DFT results

r²SCAN+rVV10 predicts that Ge(111)-H surface (one H on each top Ge atom) at an adsorbed HF coverage of 0.8 per nm² (1.25 nm² surface cell) (remark: a rebuilt layer, which a real surface needn't reach; from a provisional projection) has a baseline mean ICOHP per surviving Ge–Ge back bond, prior to modification, surface Ge that goes on to bond 1 added F of -5.29 eV and a mean ICOHP of remaining germanium–germanium back bonds after the modification at surface Ge attached to 1 added F of -5.26 eV.